{"formula": "Ag9Ba", "sg": "P-31m, No. 162", "xc": "r2SCAN meta-GGA", "highest Γ-point phonon frequency without LO–TO splitting [cm-1]": 155, "minimum optical vibrational frequency [cm-1]": 14, "ν(Ba) for oscillation in unison with its own images [cm-1]": 57}
{"formula": "Al4Be2Ni", "sg": "Cmcm, No. 63", "xc": "r2SCAN meta-GGA", "highest Γ-point phonon frequency without LO–TO splitting [cm-1]": 531, "minimum optical vibrational frequency [cm-1]": 77, "r.m.s. frequency √⟨ω²⟩ of the vibrational modes [cm-1]": 320}
{"formula": "Ag7AlBa", "sg": "Imm2, No. 44", "xc": "r2SCAN meta-GGA", "highest Γ-point phonon frequency without LO–TO splitting [cm-1]": 271, "minimum optical vibrational frequency [cm-1]": 32, "ν(Ba) for oscillation in unison with its own images [cm-1]": 59}
{"formula": "In2Pt2Sc", "sg": "P63/mmc, No. 194", "xc": "r2SCAN meta-GGA", "highest Γ-point phonon frequency without LO–TO splitting [cm-1]": 163, "minimum optical vibrational frequency [cm-1]": 32, "ν(Sc) for oscillation in unison with its own images [cm-1]": 145}
{"formula": "La2Lu5Pd4", "sg": "I4/mmm", "xc": "r2SCAN meta-GGA", "highest Γ-point phonon frequency without LO–TO splitting [cm-1]": 133, "minimum optical vibrational frequency [cm-1]": 25, "ν(La) for oscillation in unison with its own images [cm-1]": 56}
{"formula": "CsYMnS3", "sg": "Cmcm", "xc": "PBEsol+U", "highest Γ-point phonon frequency without LO–TO splitting [cm-1]": 331, "ν (strongest IR line) [cm-1]": 188, "strongest IR peak intensity normalized to the sum of all IR intensities [%]": 34, "band strength A of the most intense infrared absorption [km/mol per formula unit]": 666, "volume-normalised total infrared band strength [km/mol per Å³]": 12.09}
{"formula": "Hf3O8Si", "sg": "P-43m, No. 215", "xc": "r2SCAN meta-GGA", "highest Γ-point phonon frequency without LO–TO splitting [cm-1]": 829, "Raman shift of the strongest line from 120 to 400 cm⁻¹ [cm-1]": 340, "Raman scattering efficiency of the strongest peak in the 120–400 cm⁻¹ range [10⁻⁹ per cm and steradian]": 92.4, "area of the most intense Raman band in the 120–400 cm⁻¹ range as a percentage of the full-spectrum area [%]": 33, "total Raman scattering efficiency in the 120–400 cm⁻¹ range (excluding LO modes) [10⁻⁹ per cm and steradian]": 108.8}
{"formula": "BaCoO8S2", "sg": "C2/m, No. 12", "xc": "PBEsol+U", "highest Γ-point phonon frequency without LO–TO splitting [cm-1]": 1188, "ν (strongest IR line) [cm-1]": 1025, "strongest IR peak intensity normalized to the sum of all IR intensities [%]": 27, "band strength A of the most intense infrared absorption [km/mol per formula unit]": 2131, "volume-normalised total infrared band strength [km/mol per Å³]": 46.72}
{"formula": "molybdenum difluoride dioxide", "sg": "R32, No. 155", "xc": "r2SCAN meta-GGA", "highest Γ-point phonon frequency without LO–TO splitting [cm-1]": 1011, "Raman shift of the strongest line from 700 to 1400 cm⁻¹ [cm-1]": 870, "Raman scattering efficiency of the strongest peak in the 700–1400 cm⁻¹ range [10⁻⁹ per cm and steradian]": 1405.0, "area of the most intense Raman band in the 700–1400 cm⁻¹ range as a percentage of the full-spectrum area [%]": 55, "total Raman scattering efficiency in the 700–1400 cm⁻¹ range (excluding LO modes) [10⁻⁹ per cm and steradian]": 1738.7}
{"formula": "O6TiV2", "sg": "Cm, No. 8", "xc": "r2SCAN+U", "highest Γ-point phonon frequency without LO–TO splitting [cm-1]": 841, "strongest IR peak intensity normalized to the sum of all IR intensities [%]": 21, "band strength A of the most intense infrared absorption [km/mol per formula unit]": 3233, "volume-normalised total infrared band strength [km/mol per Å³]": 156.51, "ν (strongest IR line) [cm-1]": 473}
{"formula": "Br2O2Pb3", "sg": "Pnma, No. 62", "xc": "r2SCAN+rVV10", "highest Γ-point phonon frequency without LO–TO splitting [cm-1]": 489, "Raman shift of the strongest line from 120 to 400 cm⁻¹ [cm-1]": 139, "Raman scattering efficiency of the strongest peak in the 120–400 cm⁻¹ range [10⁻⁹ per cm and steradian]": 459.3, "area of the most intense Raman band in the 120–400 cm⁻¹ range as a percentage of the full-spectrum area [%]": 21, "total Raman scattering efficiency in the 120–400 cm⁻¹ range (excluding LO modes) [10⁻⁹ per cm and steradian]": 620.2}
{"formula": "CeO12V4", "sg": "P4/nbm, No. 125", "xc": "r2SCAN meta-GGA", "highest Γ-point phonon frequency without LO–TO splitting [cm-1]": 994, "strongest IR peak intensity normalized to the sum of all IR intensities [%]": 60, "band strength A of the most intense infrared absorption [km/mol per formula unit]": 18010, "volume-normalised total infrared band strength [km/mol per Å³]": 110.88, "ν (strongest IR line) [cm-1]": 761}
{"formula": "La3Y5Pd4", "sg": "P4/mmm", "xc": "r2SCAN meta-GGA", "highest Γ-point phonon frequency without LO–TO splitting [cm-1]": 181, "minimum optical vibrational frequency [cm-1]": 25, "ν(La) for oscillation in unison with its own images [cm-1]": 52}
{"formula": "CaNi4Sn2", "sg": "I4/mcm, No. 140", "xc": "r2SCAN meta-GGA", "highest Γ-point phonon frequency without LO–TO splitting [cm-1]": 265, "minimum optical vibrational frequency [cm-1]": 89, "ν(Ca) for oscillation in unison with its own images [cm-1]": 157}
{"formula": "Mn2Nd2O7", "sg": "Fd-3m, No. 227", "xc": "r2SCAN+U", "highest Γ-point phonon frequency without LO–TO splitting [cm-1]": 631, "strongest IR peak intensity normalized to the sum of all IR intensities [%]": 46, "band strength A of the most intense infrared absorption [km/mol per formula unit]": 6156, "volume-normalised total infrared band strength [km/mol per Å³]": 102.61, "ν (strongest IR line) [cm-1]": 414}
{"formula": "B2Ru3Sc", "sg": "P6/mmm, No. 191", "xc": "r2SCAN meta-GGA", "highest Γ-point phonon frequency without LO–TO splitting [cm-1]": 661, "minimum optical vibrational frequency [cm-1]": -81}
{"formula": "Mg7Y", "sg": "P-6m2, No. 187", "xc": "r2SCAN meta-GGA", "highest Γ-point phonon frequency without LO–TO splitting [cm-1]": 253, "minimum optical vibrational frequency [cm-1]": 74, "ν(Y) for oscillation in unison with its own images [cm-1]": 133}